Computed values

Q: What does r2SCAN on HSE06 geometries give for a complex of interstitial copper and scandium substituting for hafnium in monoclinic HfO2 (charge +1, spin 1/2, about C1 symmetry, nucleus: O with 1 Cu at 1.90 Å, 2 Hf at 2.10 to 2.17 Å and 1 Sc at 2.22 Å, 1.9 Å from the atom with the most spin) (remark: in a test radical the isotropic part was over 25% off the all-electron value)?
A: The isotropic ¹⁷O hyperfine coupling a is -37.0 MHz and the axial ¹⁷O hyperfine coupling b (A∥ = a + 2b) is -18.7 MHz.

Q: What does HSE06 give for Mg on Hf's site next to Ta on Hf's site in HfZrO4 (Pc) (polar orthorhombic phase, Hf and Zr in alternate (001) planes, charge 0, spin 1/2, about C1 symmetry, nucleus: O with 1 Hf at 2.06 Å and 2 Zr at 2.06 to 2.17 Å, 2.82 Å from the atom with the most spin)?
A: The isotropic ¹⁷O hyperfine coupling a is -5.10 MHz, the axial ¹⁷O hyperfine coupling b (A∥ = a + 2b) is -3.74 MHz, the quadrupole coupling eQVzz/h of ¹⁷O is -1.15 MHz, the field-gradient asymmetry η is 0.62, the net spin on the atom (in its Voronoi cell) is 0.019 electrons and the net s spin on the atom (in its PAW sphere) is 0.001 electrons.

Q: What does HSE06 give for osmium substituting for gallium in monoclinic Ga2O3 (charge +2, spin 3/2, on the Ga site with 6 O at a mean 2.00 Å, about Cs symmetry, nucleus: O with 2 Ga at 1.90 to 2.06 Å and 1 Os at 1.92 Å, 1.92 Å from the atom with the most spin, mean of 2 alike)?
A: The isotropic ¹⁷O hyperfine coupling a is -5.30 MHz, the axial ¹⁷O hyperfine coupling b (A∥ = a + 2b) is -5.79 MHz, the quadrupole coupling eQVzz/h of ¹⁷O is 4.75 MHz, the field-gradient asymmetry η is 0.71, the net spin on the atom (in its Voronoi cell) is 0.179 electrons and the net s spin on the atom (in its PAW sphere) is 0.003 electrons.

Task: estimate the HSE06 result for ruthenium substituting for aluminum in α-Al2O3 (R-3c, rhombohedral) (charge +1, spin 1, about C1 symmetry, nucleus: O with 3 Al at 1.89 to 2.06 Å and 1 Ru at 1.98 Å, 1.98 Å from the atom with the most spin).
Answer: isotropic ¹⁷O hyperfine coupling a -2.69 MHz, axial ¹⁷O hyperfine coupling b (A∥ = a + 2b) -3.72 MHz, quadrupole coupling eQVzz/h of ¹⁷O -3.17 MHz, field-gradient asymmetry η 0.84, net spin on the atom (in its Voronoi cell) 0.055 electrons and net s spin on the atom (in its PAW sphere) 0.001 electrons